formula & symmetry & theory & remark & elastic stiffness constant C11 [GPa] & elastic stiffness constant C12 [GPa] & elastic stiffness constant C13 [GPa] & elastic stiffness constant C33 [GPa] & elastic stiffness constant C44 [GPa] \\
\hline
scheelite LuNbO4 & I41/a, No. 88 & MACE-MPA-0 (machine-learned potential) & doubtful: the cell is unstable against strain in DFT & 271.7 & 123.7 & 72.14 & 209.1 & 35.02 \\